| Formula | Symmetry | Case | Functional | Remark | Result |
|---|---|---|---|---|---|
| GaN (gallium(III) nitride) | - | substitutional fluorine on the nitrogen site neighboring substitutional sulfur on the nitrogen site, spin state with total moment 0 μB for defect charge +3 and 1 μB for defect charge +2, metastable form of the defect at charge +3 | r2SCAN meta-GGA | one charge is never the lowest (negative U); the pair isn't bound at some charges | mass-weighted structural difference ΔQ = (Σ mi ΔR_i²)^½ between charge states +3 and +2 4.10 amu^½ Å; maximum ionic displacement between the +3 and +2 charge states 0.60 angstrom |
| clean (111)-oriented Cu2O surface | - | N atom (bonded to 2 C and Si, and to Cu of the surface) of intact adsorbed SiMe3(NMe2), adsorbate coverage of 0.81 per nm² | r2SCAN on r2SCAN+rVV10 geometries | another termination may be more stable; the surface is metastable, as it has a lower form | ground-state QTAIM charge of N -1.40 e; final-state partial charge on N from Bader analysis, including the charge of the core hole -1.28 e; adsorbate's uptake of Bader electrons in response to core ionisation (overstates the charge transfer) 0.24 |
| GaAlSb2 | P-4m2 | interstitial Si, an ordered alloy | G₀W₀@r2SCAN + r2SCAN+rVV10 relaxation energies | a lower state may be missing; spin-orbit coupling matters here, and is left out; not converged with the cell's size; not checked against measurements | ε(2+/0) − Ev 0.67 eV; ε(0/-) − Ev 1.08 eV |
| COH* → CO* + H*, Al/Cu-terminated η2-CuAl(001), axes b < c < a | - | - | r2SCAN+rVV10//rev-vdW-DF2 | the same calculation in rev-vdW-DF2 missed its lab check | activation energy (Ea) relative to the adsorbed reactant state 0.88 eV |
| amorphous In-Zn oxide (In:Zn = 1:2) | - | In atom (bonded to 5 O; to 6 O without the defect; 2.75 Å from the defect) at an O vacancy holding two H (charge +2; as one H on metal and a hydroxyl; the missing O was bonded to 2 In and 2 Zn; nearest metals In at 2.1 Å, Zn at 2.1 Å, Zn at 2.4 Å, In at 2.8 Å and Zn at 3.0 Å) | r2SCAN meta-GGA | such values missed their lab check, which had only other elements; a learned potential made the glass; the sign means little, as η is near 1 | QCC C_Q for In-115 -184 MHz; quadrupolar asymmetry 0.92 |
| gas-phase adduct of Ti(CH3)Cl3 with SiH3N(CH3)2 preceding ligand exchange to Ti(N(CH3)2)Cl3 and SiH3CH3 | - | spin-zero state | ωB97M-V//ωB97X-D3(BJ) | not checked against measurements | enthalpy relative to the separated reactants at 298 K -37.5 kJ/mol |
| ordered Hf0.5Zr0.5O2 | Pc, No. 7 | substitutional iron on the hafnium site, N↑ − N↓ equivalent to 5 μB at q = -1 and 4 μB at q = -2 | HSE06 hybrid DFT | such values missed their lab check | photoluminescence linewidth at 0 K for recombination of a conduction-band electron with the defect in charge state -1 0.56 eV |
| SiO2 on biaxially strained Si0.75Ge0.25(001) (in-plane lattice constant of Si) | - | Si dangling bond (backed by two Si and one Ge, a model of the Pb1 centre) with B in place of the Si near the interface, d_int = 1.0 Å (in Si0.75Ge0.25, from interface #1) | TASK | one site in one model; the same calculation in HSE06 missed its lab check | (0/-1) charge transition level above the VBM of Si0.75Ge0.25 0.78 eV |
| substitutional Ga on the Si site near the interface of SiO2 on the polar faces of Al0.25Ga0.75N | - | 2.3 Å into the amorphous SiO2 from interface 1, the metal face, (0001), of Al0.25Ga0.75N against SiO2, at a site bonded to 4 O, Fermi level at the VBM of Al0.25Ga0.75N, against α-Ga and Si | HSE06 hybrid DFT | one site in one model; includes a wider rearrangement of the stack; a hybrid's energy for a metal is a doubtful reference; not checked against measurements | E_form(q = 0) 5.57 eV |
| fluorinated monoclinic HfO2(-111) with a surface F density of 18.3 × 10¹⁴ cm⁻² | - | surface Hf atom (bonded to 4 F and 4 O; 2.2 Å below the adsorbate-free surface's top heavy atom) beside intact adsorbed H2S, adsorbate coverage of 0.76 per nm² | PBEsol ΔSCF on r2SCAN+rVV10 geometries | its lab check passed, but had no case like this; the surface is metastable, as it has a lower form; its calibration, in a metal, may not carry over; a bond of the surface opens; less sure for a transition metal in a compound | BE(Hf 4f7/2) relative to E_vac of the surface prior to adsorption (single-line experimental calibration) 24.25 eV |
| second intermediate in the aqueous cleavage of the Si-B bond of SiF3-BH3⁻ (a cluster model of boron-doped silicon) by F⁻ | - | 3 further explicit waters, etchant at 1 mol/L, associative path; at this point: adduct | ωB97M-V/SMD//B3LYP-D4 | continuum solvation is poor at so high a charge | Wiberg bond order between the central Si and the leaving B 0.32; IAO charge on the central Si atom 1.94 e; charge of the departing B atom in the intrinsic atomic orbital basis -0.36 e; Si-O Wiberg bond order (new bond) 0.75 |
| β-Si3N4(0001) surface with 6.0 OH groups and 6.0 NH groups per nm² | - | etch step (*N)2(*NH)Si(OH) + H2O(g) + H2O(g) → (*N)2Si(OH)2···*NH2 + H2O(g) (H2O adding across the Si-N back bond (to *NH), with a second H2O as the proton's relay), 1.50 nm² slab model | HSE06-D3(BJ)//r2SCAN+rVV10 with a CCSD(T) cluster correction | not checked against measurements; the surface is metastable, as it has a lower form | pre-reaction coadsorption energy of the two molecules (negative values indicate binding) -1.12 eV; net energy change from isolated reactants to isolated products 1.12 eV; reaction energy from separated reactants to adsorbed products 0.61 eV; E_des of the gaseous product 0.51 eV |
| Al substituting for Ta at the (10-12) twin boundary in WC-type TaN | - | one solute atom per 0.69 nm² | DFT (PBEsol) | not checked against measurements | ΔW_sep per solute atom (Rice-Wang), solute at the most stable site of either fracture surface, negative for embrittlement -1.99 eV |
| polar Pca2₁ phase of HfO2 with 6.25 cat.% Si and 6.25 cat.% Ti | - | zero stress, one Hf28Si2Ti2O64 special quasirandom structure (SQS) | r2SCAN meta-GGA | not checked against measurements; the polar phase is strongly distorted | calculated bandgap (counting any defect levels) 3.53 eV |
| H interstitial near the Ge(001) interface with Al2O3 | - | 0.9 Å into the amorphous Al2O3 from interface 1, the upper (001) face of Ge against Al2O3, bonded to 1 O at charge +1, bonded to 1 O at charge -1 | HSE06 hybrid DFT | one site in one model; a metastable level; includes a wider rearrangement of the stack; the H stays a proton, with its electrons on the stack's own atoms; this method missed its lab check; includes rebonding | mass-weighted atomic displacement on charge capture or emission, ΔQ (+1/0) 11.4 amu^½ Å |
| bare Mo(110) | - | ordered monolayer of the alcohol C4H10O (R-OH → RO* + ½ H2, R = butyl), 4.09 molecules per nm², 2 per cell | rev-vdW-DF2 | this kind of calculation missed its lab check; such tilts were far too large | mean tilt angle θ of the tails relative to the surface normal 44 deg |
| Mg-Mo co-doped m-HfO2 (P21/c), 3.12 cat% Mg and 3.12 cat% Mo | - | zero stress, one Hf30MgMoO64 special quasirandom structure (SQS) | r2SCAN+rVV10 | not checked against measurements | relative energy (polar Pca2_1 phase = 0) -42.5 meV per formula unit |
| Ru/Nb(110), single adatom at a close-packed step | - | - | DFT (PBEsol) | the same calculation in r2SCAN+rVV10 missed its lab check on barriers; the adatom is metastable, as it's lower once it enters or rearranges the surface | upper-terrace diffusion barrier (hopping) 0.448 eV; hop barrier for an adatom attached at the step's foot, moving along the step 0.451 eV; Ea for step descent by hopping (initial state at the upper step edge) 1.534 eV; ES barrier for descent by hopping, E_saddle(step) − E_saddle(terrace) 1.052 eV; exchange barrier for interlayer transport down the step, measured from the upper-edge site 0.392 eV; Ehrlich–Schwöbel barrier via atomic exchange (saddle-point energy at the step minus that on the terrace) -0.089 eV |
| clean InAs(001)-β2(2×4) | - | neutral Sb atom on As's site, 2.96 nm² cell | r2SCAN+rVV10 | - | mean Sb–host bond length ⟨d⟩ at a site in the outermost atomic layer 2.78 angstrom; mean length of the Sb atom's bonds to the host (in the third atomic layer (a fourfold site)) 2.85 Å; mean length of the Sb atom's bonds to the host (in the third atomic layer (a threefold site next to one anion)) 2.79 Å; fifth-layer mean Sb–host bond length 2.81 angstrom; mean length of the Sb atom's bonds to the host (in the seventh atomic layer) 2.79 Å |
| amorphous In-Zn-O with In:Zn = 1:1 | - | O atom (bonded to 1 In and 3 Zn; 2.91 Å from the defect) at interstitial H (charge -1; as H on metal; nearest metals Zn at 1.6 Å, Zn at 1.6 Å, In at 2.9 Å, In at 2.9 Å and In at 3.2 Å) | HSE06 on r2SCAN geometries | such values missed their lab check; a learned potential made the glass; usually not the lowest form at this charge; includes a lasting rearrangement of the glass | nuclear quadrupole coupling constant C_Q of ¹⁷O -2.35 MHz |
| Sc substituting for one Pd atom at a depth of 1.9 Å in Pd(100) | - | - | rev-vdW-DF2 | - | vertical position of Sc above the clean surface's outermost atoms -1.84 angstrom; displacement Δr of Sc from its nominal lattice site 0.09 angstrom; nearest Sc–Pd separation 2.73 angstrom; net Bader charge of Sc 1.54 e; max. host atom displacement 0.05 angstrom |
| c-indium sesquioxide | - | substitutional technetium on the indium site, charge +1, spin 3/2, on the In site with 6 O at a mean 2.18 Å, about S6 symmetry, nucleus: O with 4 In at 2.12 to 2.24 Å, 4.01 Å from the atom with the most spin, mean of 6 alike | HSE06 hybrid DFT | - | ¹⁷O HFC principal value Aii (lowest in magnitude) -0.20 MHz; ¹⁷O HFC principal value Aii (second largest in magnitude) -0.25 MHz; largest-magnitude principal value of the ¹⁷O hyperfine tensor -0.74 MHz; core spin-polarisation contribution to A_iso(¹⁷O) 0.01 MHz |
| OH-terminated α-Al2O3(0001) with 15.3 bridging OH nm⁻² | - | band of the bend of OH bonded to two Al (the highest in wavenumber of 4 such; one mode per cell) at the reacting site after the step O-SiMe3* + ZnEt2 → O-ZnEt* + SiMe3Et (earlier: SiMe3(NMe2) binds at O-H and loses NMe2 as HNMe2), A_cell = 1.4 nm² | DFT (PBEsol) | not checked against measurements; another conformer than in r2SCAN+rVV10; the product may have lower forms | out-of-plane IR intensity per cell 20 km/mol |
| gaseous ZnMeCl | - | name: chloro(methyl)zinc | G0W0@ωB97X-D3(BJ)//ωB97X-D3(BJ) | not checked against measurements | binding energy of occupied level 2, counted from the highest, with levels of like energy grouped 11.4 eV; binding energy of occupied level 3, counted from the highest, with levels of like energy grouped 13.0 eV; binding energy of occupied level 4, counted from the highest, with levels of like energy grouped 14.3 eV; binding energy of occupied level 5, counted from the highest, with levels of like energy grouped 17.6 eV; binding energy of occupied level 6, counted from the highest, with levels of like energy grouped 17.8 eV; binding energy of occupied level 7, counted from the highest, with levels of like energy grouped 22.5 eV |